First-principles data

Q: What does HISS give for C_O close to the interface of the a-SiO$_2$/a-InGaZnO$_4$ heterostructure, model no. 2 (3.4 Å into the a-InGaZnO$_4$ from interface 2) (remark: one site in one model; a metastable level in HSE06; the glass itself may hold the carrier; includes a wider rearrangement of the stack; the same calculation in HSE06 missed its lab check)?
A: The thermodynamic transition level ε(+1/0) relative to the valence band maximum of amorphous InGaZnO$_4$ is 3.13 eV and the thermodynamic transition level ε(0/-1) relative to the valence band maximum of amorphous InGaZnO$_4$ is 2.97 eV.

Task: estimate the DFT (r2SCAN) result for extra O atom at an interstitial site near the amorphous Al$_2$O$_3$/amorphous InGaZnO$_4$ interface (a-InGaZnO$_4$, distance to interface 2: 3.0 Å, bonded neighbors at q = 0: 1 In, 1 O, 1 Zn, at q = -2: 1 Al, 2 In, 1 Zn) (remark: one site in one model; a metastable level in HSE06; the glass itself may hold the carrier; not converged with the cell's size; its depth differs with its charge; the same calculation in HSE06 missed its lab check).
Answer: thermodynamic transition level ε(0/-1) relative to the valence band maximum of amorphous InGaZnO$_4$ 0.61 eV

Task: estimate the TASK result for In_Hf defect near the interface between amorphous HfO$_2$ and the amorphous InGaZnO$_4$ beneath it (2.1 Å deep in the a-HfO$_2$ layer measured from interface 1, bonded to 7 O) (remark: one site in one model; involves a charge at which the stack's own anions bond to each other; the same calculation in HSE06 missed its lab check).
Answer: thermodynamic transition level ε(+1/-1) relative to the valence band maximum of amorphous InGaZnO$_4$ 0.57 eV